Computed values

At the PBEsol + defect scattering theory level, an aluminum vacancy (VAl) in monoclinic Al1 Cu1 (C2/m) (Al site, Wyckoff position 4i, nearest neighbor Cu at 2.43 Å, β = 125°) (remark: not checked against measurements) shows an isotropic average of the dilute-limit defect resistivity per at.% of 8.82 μΩ cm per at.%. At the LAK on r2SCAN geometries level, an O atom (bonded to 1 In, 1 Ga and 2 Zn at 1.87 to 2.36 Å) in amorphous In-Ga-Zn oxide (In:Ga:Zn = 1:3:6) (defect-free, quenched sample 3) (remark: such values missed their lab check; a learned potential made the glass) shows a ¹⁷O quadrupole coupling C_Q (eQV_zz/h) of -3.11 MHz.